DFT results

formula; space group; functional; result
tetragonal As1 In2 P1; P-4m2, #115; DFT-PBEsol; lowest optical phonon at the zone centre (negative if imaginary) 56.11 cm⁻¹
half-Heusler TaFeSb; -; DFT-PBE; "lowest optical phonon at the zone centre (negative if imaginary) 175.9 cm⁻¹; mean electronic relative permittivity 21.43; long-wavelength refractive index (mean over directions) 4.629; birefringence (extraordinary less ordinary index) 0.000"
tetragonal Co2 Fe1 Ni1; I4/mmm, #139; SevenNet-l3i5 (machine-learned potential); lowest optical phonon at the zone centre (negative if imaginary) 158.7 cm⁻¹
TlGaSb2; P-4m2; DFT-PBEsol; lowest optical phonon at the zone centre (negative if imaginary) 28.78 cm⁻¹